We ran ωB97M-V//ωB97X-D3(BJ) on gaseous WCp(CO)(NO) (name: carbonyl(cyclopentadienyl)(nitrosyl)tungsten) (remark: not checked against measurements) and found that its anion vertical detachment energy is 1.94 eV.
We ran r²SCAN-D4//ωB97X-D3(BJ) on gaseous ZnMeF (name: fluoro(methyl)zinc) (remark: not checked against measurements; the ion is at best metastable) and found that its anion vertical detachment energy is 0.99 eV.
When gaseous V(SH)4 (name: tetrakis(sulfanyl)vanadium) is calculated with B2GP-PLYP-D3(BJ)//ωB97X-D3(BJ) (remark: not checked against measurements; spin-contaminated), the anion vertical detachment energy is 2.94 eV.
When gaseous Te(CF3)Cl (name: chloro(trifluoromethyl)tellurium) is calculated with ωB97M-V//ωB97X-D3(BJ) (remark: not checked against measurements; spin-contaminated), the anion vertical detachment energy is 3.67 eV.
We ran B2GP-PLYP-D3(BJ)//ωB97X-D3(BJ) on gaseous RuF3Cl (name: chlorotrifluororuthenium) (remark: not checked against measurements) and found that its anion vertical detachment energy is 4.61 eV.
We ran B2GP-PLYP-D3(BJ)//ωB97X-D3(BJ) on gaseous SiF3(OSiMe3) (name: trifluoro(trimethylsiloxy)silane) (remark: not checked against measurements; the ion is at best metastable) and found that its anion vertical detachment energy is 2.11 eV.
When gaseous Rh(NH2) (name: amidorhodium) is calculated with ωB97M-V//ωB97X-D3(BJ) (remark: not checked against measurements; spin-contaminated; not a one-electron transition, so may not be a spectrum's first strong band), the anion vertical detachment energy is 0.82 eV.
We ran PBE0-D3(BJ)//ωB97X-D3(BJ) on gaseous C7F8 (name: octafluorotoluene) (remark: not checked against measurements) and found that its anion vertical detachment energy is 2.02 eV.
We ran CCSD(T)//ωB97X-D3(BJ) on gaseous TaF (name: tantalum monofluoride) (remark: not checked against measurements; includes a large, rough spin-orbit shift) and found that its anion vertical detachment energy is 0.68 eV.
We ran r²SCAN-D4//ωB97X-D3(BJ) on gaseous RuCl3Br (name: bromotrichlororuthenium) (remark: not checked against measurements) and found that its anion vertical detachment energy is 4.27 eV.
When gaseous Ir(acac) (name: (acetylacetonato)iridium) is calculated with ωB97M-V//ωB97X-D3(BJ) (remark: not checked against measurements; a ground state's spin is unsure; not a one-electron transition, so may not be a spectrum's first strong band), the anion vertical detachment energy is 1.18 eV.
When gaseous CHCl3 (name: trichloromethane) is calculated with ωB97M-V//ωB97X-D3(BJ) (remark: not checked against measurements; spin-contaminated), the anion vertical detachment energy (the anion is in loosely held pieces) is 4.08 eV.
We ran CCSD(T)//ωB97X-D3(BJ) on gaseous VI2 (name: vanadium diiodide) (remark: not checked against measurements; probably a little low, as the bonds to iodine come out too short) and found that its anion vertical detachment energy is 2.05 eV.
We ran ωB97M-V//ωB97X-D3(BJ) on gaseous CoF2Cl (name: chlorodifluorocobalt) (remark: not checked against measurements; not a one-electron transition, so may not be a spectrum's first strong band) and found that its anion vertical detachment energy is 4.68 eV.
We ran ωB97M-V//ωB97X-D3(BJ) on gaseous SiMeF3 (name: trifluoro(methyl)silane) (remark: not checked against measurements; the ion is at best metastable) and found that its anion vertical detachment energy is 1.49 eV.
When gaseous TeCl(NH2) (name: amidochlorotellurium) is calculated with ωB97M-V//ωB97X-D3(BJ) (remark: not checked against measurements; spin-contaminated), the anion vertical detachment energy is 3.11 eV.